Calculated properties

DFT (PBEsol) run on C-type scandia, migration of the indium interstitial, path: the lowest for long-range travel, charge +3 (remark: a rival form or path lies close; not checked against measurements) finished: migration volume (positive if pressure raises the barrier) = 7.6 Å^3, minimum ∂E_m/∂ε_biax over orientations, (001) plane, tensile strain positive = -115 meV/%, strain derivative of the migration barrier for biaxial strain in the (001) plane (tensile positive), maximum over orientations = -65 meV/%, min. dE_m/dε over orientations (uniaxial stress ∥ [110], tensile ε > 0) = -64 meV/%, max. dE_m/dε over orientations (uniaxial stress ∥ [110], tensile ε > 0) = -1 meV/%
r2SCAN meta-GGA run on 4H-SiC (space group P63mc), S migration by the vacancy mechanism, path: the lowest for long-range travel within one plane, on Si's site, paired with a vacancy of Si, charge +1 (remark: a rival form or path lies close; not checked against measurements) finished: migration volume (positive if pressure raises the barrier) = 7.8 Å^3